First-principles data

At the r²SCAN level, AlGa3In3P7 [R3m] shows a wavenumber of the lowest-lying optical phonon at the Brillouin zone centre (negative if imaginary) of 37.02 cm⁻¹, an average lattice thermal conductivity at 300 K of 33.35 W/m-K, a κph(300 K) perpendicular to the c axis of 38.25 W/m-K, a κL,c(300 K) of 23.55 W/m-K and a Tr(κL)/3 at 300 K with zero isotopic mass variance of 33.98 W/m-K.

According to r²SCAN, AlIn3Sb4 [I-42m] has a wavenumber of the lowest-lying optical phonon at the Brillouin zone centre (negative if imaginary) of 45.82 cm⁻¹, an average lattice thermal conductivity at 300 K of 12.63 W/m-K, a κph(300 K) perpendicular to the c axis of 12.89 W/m-K, a κL,c(300 K) of 12.13 W/m-K and a Tr(κL)/3 at 300 K with zero isotopic mass variance of 12.70 W/m-K.

According to r²SCAN, GaLi2BSe4 [I-4] (on the lattice of Li2GaBS4) has a wavenumber of the lowest-lying optical phonon at the Brillouin zone centre (negative if imaginary) of 71.67 cm⁻¹, a one-third of the trace of the high-frequency dielectric tensor of 5.851, a mean long-wavelength refractive index of 2.419 and a refractive index difference ne − no of 0.022.

According to PET-MAD-S 1.6 (machine-learned potential), HfPdGe [P63mc] has a wavenumber of the lowest-lying optical phonon at the Brillouin zone centre (negative if imaginary) of 97.18 cm⁻¹.

According to PET-OMAD-S (machine-learned potential), InAgSr [Imm2] has a wavenumber of the lowest-lying optical phonon at the Brillouin zone centre (negative if imaginary) of 58.09 cm⁻¹.

According to MACE-MPA-0 (machine-learned potential), NbNi2Ag [P4/mmm] has a wavenumber of the lowest-lying optical phonon at the Brillouin zone centre (negative if imaginary) of 95.27 cm⁻¹.

At the r²SCAN level, InSbO3 [R3m] (at 3 GPa) shows a wavenumber of the lowest-lying optical phonon at the Brillouin zone centre (negative if imaginary) of 157.9 cm⁻¹, a one-third of the trace of the high-frequency dielectric tensor of 4.166, a mean long-wavelength refractive index of 2.041 and a refractive index difference ne − no of -0.077.

At the r²SCAN level, SnZnAg2S4 [I-42m] (+0.5% biaxial strain in the (110) plane) shows a wavenumber of the lowest-lying optical phonon at the Brillouin zone centre (negative if imaginary) of 44.43 cm⁻¹.

At the r²SCAN level, NbLi3O4 [I4/mmm] (at 4.5 GPa) shows a wavenumber of the lowest-lying optical phonon at the Brillouin zone centre (negative if imaginary) of -71.72 cm⁻¹, a one-third of the trace of the high-frequency dielectric tensor of 4.560 and a mean long-wavelength refractive index of 2.135.

At the PET-OMat-S (machine-learned potential) level, ZnCu2Br4 [P-42m] shows a wavenumber of the lowest-lying optical phonon at the Brillouin zone centre (negative if imaginary) of 44.87 cm⁻¹.

According to LDA, NiAl4Ga [P4/mmm] (on the lattice of NiAl4Si) has a wavenumber of the lowest-lying optical phonon at the Brillouin zone centre (negative if imaginary) of 148.8 cm⁻¹.

At the SevenNet-l3i5 (machine-learned potential) level, Hg5Se2Te3 [R3m] (-0.75% uniaxial strain along [1-100]) shows a wavenumber of the lowest-lying optical phonon at the Brillouin zone centre (negative if imaginary) of 15.73 cm⁻¹.